Computed values

1. gas-phase reaction Ge(CH2SiMe3)Cl3 → GeCl3 + CH2SiMe3: ωB97M(2)//PBE0-D3(BJ) bond dissociation enthalpy at 298 K 345.1 kJ/mol